formula; symmetry; method; result
rubidium graphite (RbC8); No. 191; DFT (PBEsol); density of states within about 0.2 eV of the Fermi level 0.239 states/eV per atom
L12 AgPt3; -; DFT (PBEsol); density of states within about 0.4 eV of the Fermi level 0.869 states/eV per atom